{"formula": "SnInNi2", "sg": "No. 99", "case": "P = 4 GPa", "xc": "GGA-PBEsol", "lattice parameter a [Å]": 3.424, "unit cell dimension c [Å]": 5.296, "mass density [g/cm^3]": 9.385, "mean nearest-neighbor separation [Å]": 2.503}
{"formula": "Ga5P2As3", "sg": "No. 119", "case": "-1.6% biaxial strain parallel to (001)", "xc": "DFT-LDA", "lattice parameter a [Å]": 3.846, "unit cell dimension c [Å]": 27.97, "mass density [g/cm^3]": 5.099, "mean nearest-neighbor separation [Å]": 2.366, "d_min(P–first shell) [Å]": 2.343, "d_max from P to its first coordination shell [Å]": 2.343}
{"formula": "CuAlAsCl", "sg": "R3m", "xc": "PBE+D3(BJ)", "lattice parameter a [Å]": 3.053, "unit cell dimension c [Å]": 25.71, "mass density [g/cm^3]": 4.824, "mean nearest-neighbor separation [Å]": 2.478}
{"formula": "Al4As3Sb", "sg": "Cm", "case": "-0.5% biaxial strain in the (010) plane", "xc": "GGA-PBE", "lattice parameter a [Å]": 13.66, "b-axis lattice constant [Å]": 4.156, "unit cell dimension c [Å]": 7.137, "mass density [g/cm^3]": 3.782, "mean nearest-neighbor separation [Å]": 2.496, "d_min(As–first shell) [Å]": 2.456}
{"formula": "MgZrO3", "sg": "Cm", "case": "-2.4% biaxial strain in the (001) plane", "xc": "r²SCAN", "lattice parameter a [Å]": 14.71, "b-axis lattice constant [Å]": 3.133, "unit cell dimension c [Å]": 7.841, "mass density [g/cm^3]": 4.628, "mean nearest-neighbor separation [Å]": 2.010, "d_min(Zr–first shell) [Å]": 1.980}
{"formula": "Ti3HfN2", "sg": "No. 38", "case": "under uniaxial strain of -0.5% in the [010] direction", "xc": "GGA-PBEsol", "lattice parameter a [Å]": 3.068, "b-axis lattice constant [Å]": 6.915, "unit cell dimension c [Å]": 7.217, "mass density [g/cm^3]": 7.594, "mean nearest-neighbor separation [Å]": 2.088, "d_min(N–first shell) [Å]": 2.070}
{"formula": "Hf3Ti5Si8", "sg": "Pmm2", "case": "at 10 GPa", "xc": "r²SCAN", "lattice parameter a [Å]": 3.667, "b-axis lattice constant [Å]": 7.602, "unit cell dimension c [Å]": 8.320, "mass density [g/cm^3]": 7.156, "mean nearest-neighbor separation [Å]": 2.628, "d_min(Hf–first shell) [Å]": 2.656}
{"formula": "MoSSe", "sg": "No. 186", "xc": "PBE+D3(BJ)", "lattice parameter a [Å]": 3.211, "unit cell dimension c [Å]": 12.36, "mass density [g/cm^3]": 6.228, "mean nearest-neighbor separation [Å]": 2.444}
{"formula": "Co2HfSi2", "sg": "I4/mmm", "case": "-2.4% biaxial strain in the (001) plane", "xc": "GGA-PBEsol", "lattice parameter a [Å]": 3.600, "unit cell dimension c [Å]": 9.697, "mass density [g/cm^3]": 9.313, "mean nearest-neighbor separation [Å]": 2.319, "d_min(Hf–first shell) [Å]": 2.798, "d_max from Hf to its first coordination shell [Å]": 3.020}
{"formula": "PtCu", "sg": "P3m1", "case": "+0.75% biaxial strain in the (0001) plane", "xc": "r²SCAN", "lattice parameter a [Å]": 2.726, "unit cell dimension c [Å]": 12.83, "mass density [g/cm^3]": 15.59, "mean nearest-neighbor separation [Å]": 2.585, "d_min(Pt–first shell) [Å]": 2.625, "d_max from Pt to its first coordination shell [Å]": 2.895, "experiment": "unstrained PtCu (rhombohedral mineral, R-3m): density = 15.63 g/cm³ (calculated from X-ray cell)"}
{"formula": "AlMnO3", "sg": "No. 2", "case": "-1.2% biaxial strain parallel to (001)", "xc": "GGA-PBE", "lattice parameter a [Å]": 4.755, "b-axis lattice constant [Å]": 4.887, "unit cell dimension c [Å]": 5.209, "mass density [g/cm^3]": 4.542, "mean nearest-neighbor separation [Å]": 1.864, "d_min(Mn–first shell) [Å]": 1.864}
{"formula": "LaScTa2O8", "sg": "I-4", "xc": "GGA-PBE", "lattice parameter a [Å]": 5.257, "unit cell dimension c [Å]": 11.11, "mass density [g/cm^3]": 7.290, "mean nearest-neighbor separation [Å]": 1.973}